Simulation summary

With r²SCAN, we obtain for P_i migration in rock-salt magnesium monoxide (q = +3) (remark: this method missed its lab check) a migration barrier (in all three dimensions) of 1.87 eV.